Compound; System; Functional; Remark; Result
the reaction SiClI* → SiI* + Cl* on Si-terminated hexagonal MoSi2(10-11); -; harmonic transition-state theory on optB88-vdW//rev-vdW-DF2; "the same calculation in rev-vdW-DF2 missed its lab check on barriers; the surface itself rearranges"; "log10 of the forward rate constant in s⁻¹ (200 °C) 8.3; log10 of the forward rate constant in s⁻¹ (300 °C) 8.9; log10 of the forward rate constant in s⁻¹ (400 °C) 9.4"
reaction Ti(Cp)* + H* → Ti* + CpH* on Si-terminated C49-TiSi2(021) (axes a < c < b); -; harmonic transition-state theory on r²SCAN+rVV10//rev-vdW-DF2; "the same calculation in rev-vdW-DF2 missed its lab check on barriers; only an estimate, as no saddle converged"; "log10 of the forward rate constant in s⁻¹ (200 °C, per site at unit coverages) -18.7; log10 of the forward rate constant in s⁻¹ (300 °C, per site at unit coverages) -13.0; log10 of the forward rate constant in s⁻¹ (400 °C, per site at unit coverages) -9.0; log10 of the backward rate constant in s⁻¹ (300 °C, per site at unit coverages) 6.1"
the reaction CH3C(O)2CHC(CH2)O* → CH3C(O)2CHC(CH)O* + H* on Ru(10-11); -; harmonic transition-state theory on rev-vdW-DF2; this method missed its lab check on barriers; "log10 of the forward rate constant in s⁻¹ (200 °C) 5.9; log10 of the forward rate constant in s⁻¹ (300 °C) 7.2; log10 of the forward rate constant in s⁻¹ (400 °C) 8.1; log10 of the backward rate constant in s⁻¹ (300 °C, per site at unit coverages) 6.4"
Al(CH3CH(CH2)CH3)(acac)* → Al(CH3CH(CH2)CH3)* + acac* on Al/Rh-terminated RhAl(110); acac: acetylacetonate; harmonic transition-state theory on optB88-vdW//rev-vdW-DF2; "the same calculation in rev-vdW-DF2 missed its lab check on barriers; no saddle was found on the path"; "log10 of the forward rate constant in s⁻¹ (200 °C) -0.3; log10 of the forward rate constant in s⁻¹ (300 °C) 2.3; log10 of the forward rate constant in s⁻¹ (400 °C) 4.2; log10 of the backward rate constant in s⁻¹ (300 °C, per site at unit coverages) 9.4"
splitting of surface-bound MoO(NH)Cl3 into surface-bound MoO(NH)Cl2 and one chlorine adatom on the (001) face of beta-Mo2N terminated by molybdenum and nitrogen; -; harmonic transition-state theory on optB88-vdW//rev-vdW-DF2; the same calculation in rev-vdW-DF2 missed its lab check on barriers; "log10 of the forward rate constant in s⁻¹ (200 °C) 12.1; log10 of the forward rate constant in s⁻¹ (300 °C) 12.2; log10 of the forward rate constant in s⁻¹ (400 °C) 12.3; log10 of the backward rate constant in s⁻¹ (300 °C, per site at unit coverages) 3.7"
the reaction CpH* → (Cp)* + H* on Al/Sc-terminated Al3Sc(111); -; harmonic transition-state theory on optB88-vdW//rev-vdW-DF2; the same calculation in rev-vdW-DF2 missed its lab check on barriers; "log10 of the forward rate constant in s⁻¹ (200 °C) 10.6; log10 of the forward rate constant in s⁻¹ (300 °C) 11.0; log10 of the forward rate constant in s⁻¹ (400 °C) 11.4; log10 of the backward rate constant in s⁻¹ (300 °C, per site at unit coverages) 1.7; log10 of the reaction probability per collision from the gas (300 °C) 0.0"
reaction Ti(N(CH3)2)4* + H* → Ti(N(CH3)2)3* + HN(CH3)2* on Al-terminated γ-TiAl(110); -; harmonic transition-state theory on optB88-vdW//rev-vdW-DF2; "the same calculation in rev-vdW-DF2 missed its lab check on barriers; a lower path, on which other bonds change too, may exist"; "log10 of the forward rate constant in s⁻¹ (200 °C, per site at unit coverages) -3.7; log10 of the forward rate constant in s⁻¹ (300 °C, per site at unit coverages) -0.7; log10 of the forward rate constant in s⁻¹ (400 °C, per site at unit coverages) 1.5; log10 of the backward rate constant in s⁻¹ (300 °C, per site at unit coverages) -6.8"
the reaction RhCl(PF3)2* + H* → Rh(PF3)2* + HCl* on Si-terminated MnP-type RhSi(011) (axes b < a < c); -; harmonic transition-state theory on rev-vdW-DF2; this method missed its lab check on barriers; "log10 of the forward rate constant in s⁻¹ (200 °C, per site at unit coverages) 0.3; log10 of the forward rate constant in s⁻¹ (300 °C, per site at unit coverages) 2.6; log10 of the forward rate constant in s⁻¹ (400 °C, per site at unit coverages) 4.3; log10 of the backward rate constant in s⁻¹ (300 °C, per site at unit coverages) 7.8"